Computed values

| compound | system | theory | remark | result |
|---|---|---|---|---|
| HfO2/nitrided SiO2 bilayer on a (001)-oriented silicon substrate | model's 5 O atoms bonded to two Hf in the amorphous HfO2 in a stack | PBEsol on HSE06 geometries | atoms' shifts narrowly missed their lab check; one small model of the interface; includes this model's interface dipole | average initial-state O 1s BE shift vs. the mean BE inside a-SiO2 on the channel's top face -0.64 eV; minimum initial-state O 1s core-level shift relative to the mean binding energy inside the amorphous SiO2 on the top surface of the channel -0.87 eV; maximum initial-state contribution to the O 1s chemical shift with respect to the interior average of the amorphous SiO2 on the channel's upper surface -0.43 eV |
| α-cristobalite SiO2(101) with 4.9 single silanols per nm² | C atom (in a molecule with no bond to the surface; bonded to 2 O and C) of intact adsorbed tBuCOOH, coverage 0.61 per nm² | r²SCAN+rVV10 | - | C-O bond length (min) 1.23 Å; maximum bond distance r_max(C–O) 1.31 Å; carbon–carbon bond length 1.52 Å; height h above the top non-H atom of the adsorbate-free slab 1.7 Å |
| bare α-Al2O3(0001) | band of the Si-O stretch of O bonded to three Al and Si (mixed with the skeletal bend at Al bonded to six O; symmetric Al-O stretch of O bonded to three Al and Si; one mode per cell) at the reacting site after the step SiMe3(NMe2) → SiMe3* + NMe2*, 1.4 nm² cell | PBEsol | the product may have lower forms | mean length of the bonds involved in the stretch 1.792 Å |
| regular aluminum-oxygen bond near the interface of amorphous ZrO2 on amorphous Al2O3 | 1.0 Å into the amorphous Al2O3 from interface 1, total charge 0, reaction: among the atoms of Al-O + HF, a step that breaks Zr-F, Zr-F, O-Al, O-H and Al-O and forms O-H, Al-F and Al-F | HISS | one path at one site in one model; a more direct path may be much lower; an end point may not be fully relaxed; not checked against measurements | energy of the transition state with respect to the neutral site plus free HF 1.13 eV |